First-principles data

In the lab, unstrained Sb2Te3 (R-3m) shows a = 4.27, c = 30.4 Å (single crystal, approximate, hexagonal cell) and a density of 6.44 g/cm³ (298 K). PBE+D3(BJ) predicts that Sb2Te3 [R-3m] (-0.5% biaxial strain in the (0001) plane) has an a of 4.253 Å, a c-axis lattice parameter of 29.98 Å, a density ρ of 6.644 g/cm3, a mean nearest-neighbour distance of 3.030 Å, a shortest Te–neighbor distance in the first coordination shell of 3.001 Å and a longest center-to-vertex distance in the Te coordination polyhedron of 3.146 Å.

DFT (PBE) gives orthorhombic Co4Fe2MnNi5 [Pmm2, No. 25] (-0.8% biaxial strain in the (001) plane) an a of 3.506 Å, a cell parameter along the b axis of 3.525 Å, a c-axis lattice parameter of 10.77 Å, a density ρ of 8.684 g/cm3, a mean nearest-neighbour distance of 2.486 Å and a shortest Ni–neighbor distance in the first coordination shell of 2.486 Å.

DFT (PBE) predicts that orthorhombic CoNiSi2 [Pmn21, No. 31] (-1% biaxial strain in the (100) plane) has an a of 3.216 Å, a cell parameter along the b axis of 5.169 Å, a c-axis lattice parameter of 5.742 Å, a density ρ of 6.047 g/cm3, a mean nearest-neighbour distance of 2.274 Å and a shortest Co–neighbor distance in the first coordination shell of 2.289 Å.

In experiments on CsPbI3 (Pm-3m), a = 6.289 Å (cubic perovskite). DFT (PBE) gives alpha-CsPbI3 [Pm-3m] an a of 6.407 Å, a density ρ of 4.552 g/cm3 and a mean nearest-neighbour distance of 3.469 Å.

DFT-LDA gives tetragonal N8Si5Zr [I-4, No. 82] an a of 6.648 Å, a c-axis lattice parameter of 6.536 Å, a density ρ of 3.951 g/cm3, a mean nearest-neighbour distance of 1.747 Å, a shortest Si–neighbor distance in the first coordination shell of 1.696 Å and a longest center-to-vertex distance in the Si coordination polyhedron of 1.801 Å.

DFT (PBEsol) predicts that trigonal B2GaN2P [P3m1, No. 156] (at 16 GPa) has an a of 2.933 Å, a c-axis lattice parameter of 7.286 Å, a density ρ of 4.599 g/cm3, a mean nearest-neighbour distance of 1.711 Å, a shortest N–neighbor distance in the first coordination shell of 1.531 Å and a longest center-to-vertex distance in the N coordination polyhedron of 1.915 Å.

DFT-LDA gives tetragonal Br3Mg2PbSb [P4/mmm, No. 123] (at 1 GPa) an a of 5.728 Å, a c-axis lattice parameter of 5.900 Å, a density ρ of 5.296 g/cm3, a mean nearest-neighbour distance of 2.864 Å, a shortest Mg–neighbor distance in the first coordination shell of 2.864 Å and a longest center-to-vertex distance in the Mg coordination polyhedron of 2.950 Å.

When AuAl2 (Fm-3m) is measured, a = 6.01 Å (fluorite type) and the density is 7.71 g/cm³ (fcc, X-ray density from lattice constant). DFT (PBEsol) predicts that fluorite-type purple gold has an a of 6.003 Å, a density ρ of 7.704 g/cm3 and a mean nearest-neighbour distance of 2.599 Å.

In the lab, unstrained SiSe2 (phase not stated) shows a density of 3.665 g/cm³. DFT (PBEsol) predicts that trigonal silicon(IV) selenide [P3121, No. 152] (-0.5% biaxial strain in the (0001) plane) has an a of 5.938 Å, a c-axis lattice parameter of 7.201 Å, a density ρ of 4.214 g/cm3, a mean nearest-neighbour distance of 2.304 Å, a shortest Se–neighbor distance in the first coordination shell of 2.304 Å and a longest center-to-vertex distance in the Se coordination polyhedron of 2.306 Å.

DFT (PBEsol) predicts that orthorhombic GeSi3W2 [Amm2, No. 38] (-1.5% biaxial strain in the (001) plane) has an a of 4.500 Å, a cell parameter along the b axis of 4.501 Å, a c-axis lattice parameter of 7.960 Å, a density ρ of 10.80 g/cm3, a mean nearest-neighbour distance of 2.594 Å and a shortest Si–neighbor distance in the first coordination shell of 2.581 Å.

DFT (PBEsol) predicts that monoclinic GeO4Sn [P21/c, No. 14] (+0.8% biaxial strain in the (001) plane) has an a of 4.947 Å, a cell parameter along the b axis of 4.950 Å, a c-axis lattice parameter of 4.900 Å, a density ρ of 7.078 g/cm3, a mean nearest-neighbour distance of 1.926 Å and a shortest Ge–neighbor distance in the first coordination shell of 1.870 Å.

DFT (PBE) predicts that trigonal HgS4Zn3 [P3m1, No. 156] (+0.75% biaxial strain in the (0001) plane) has an a of 3.958 Å, a c-axis lattice parameter of 12.95 Å, a density ρ of 4.960 g/cm3, a mean nearest-neighbour distance of 2.385 Å, a shortest S–neighbor distance in the first coordination shell of 2.349 Å and a longest center-to-vertex distance in the S coordination polyhedron of 2.552 Å.